Computed values

Formula, Space group, Theory, γ_surf [J m⁻²]
rhombohedral Mg3Ag4In(0001) slab, "R-3m, No. 166", r²SCAN+rVV10, 1.22